DFT results

crystal & system & method & remark & shortest C–C nearest-neighbor distance [Å] & minimum C–N interatomic distance [Å] & minimum C–Ti interatomic distance [Å] & shortest N–N nearest-neighbor distance [Å] & minimum N–Ti interatomic distance [Å] & shortest Ti–Ti nearest-neighbor distance [Å] \\
\hline
Ti$_{48}$C$_{12}$N$_{40}$ (amorphous) & melt-quenched & PBEsol & some light atoms bonded to each other; a learned potential made the glass & 1.36 & 1.37 & 1.86 & 2.41 & 1.86 & 2.58 \\